r2SCAN on HSE06 geometries run on diamond cubic Si, substitutional silver, charge -1, spin 1, about C3v symmetry, nucleus: Si with 4 Si at 2.32 to 2.36 Å, 3.82 Å from the atom with the most spin, mean of 3 alike (remark: the ground state is unsure) finished: net unpaired spin inside the atomic Voronoi polyhedron = 0.017 electrons